Simulation summary

[HSE06] (V_O + N) near the interface of amorphous SiO₂ with overlying monoclinic HfO₂(001), located in the monoclinic-phase HfO₂, 0.8 Å off interface #2 (remark: one site in one model; shallow levels aren't counted; the passivant doesn't stay bonded at the defect; includes a wider rearrangement of the stack; a more oxidized form may be more stable): stable charge with the Fermi level at the VBM of monoclinic HfO2 = 5 e, stable charge with the Fermi level at the CBM of monoclinic HfO2 = -1 e